[r2SCAN+rVV10] Mo₃VS₃Se₅ (space group P3m1, No. 156), Fe-on-Mo substitution (Fe_Mo) (site 1 of 3), 1-in-9 replacement: lattice constant a = 3.262 Å, lattice constant c = 25.30 Å, mean distance from the doped site to its 6 nearest neighbours = 2.396 Å, change in volume per atom = -0.557 %
[HSEsol] Nb₂Au₃(110) slab (space group I4/mmm, No. 139), t_film = 6.1 Å (remark: doubtful: it includes the strain energy of another functional's geometry): surface energy = 1.96 J/m2
[PBEsol] LaScAl₂ (space group Fm-3m, No. 225), neutral vacancy on the Sc sublattice (V_Sc), supercell size: 32 atoms, reference: pure elements (remark: doubtful): defect formation energy = 2.27 eV
[HSE12] Zr₄SiC₂P(11-20) slab (space group P-6m2, No. 187), t_film = 5.0 Å (remark: doubtful: it includes the strain energy of another functional's geometry): surface energy = 2.25 J/m2
[HSE06] Pb₃CdTe₄ (space group Cmmm, No. 65), Li-on-Pb substitution (Li_Pb) (site 2 of 2), 1-in-12 replacement (remark: doubtful: it includes the strain energy of another functional's geometry): substitution energy = -0.38 eV
[optB86b-vdW] Ni₂AgTe₃ (space group P-3m1, No. 164), neutral vacancy on the Ag sublattice (V_Ag), supercell size: 36 atoms, reference: pure elements (remark: doubtful: it includes the strain energy of another functional's geometry): defect formation energy = 0.48 eV
[r2SCAN] TaPt₉Ga₂ (space group P4/mmm, No. 123), Pb-on-Ga substitution (Pb_Ga), 1-in-8 replacement: lattice constant a = 3.952 Å, lattice constant c = 11.83 Å, mean distance from the doped site to its 12 nearest neighbours = 2.878 Å, change in volume per atom = 1.294 %
[PBEsol] YHOS (space group P21/m): volume = 15.0 Å³/atom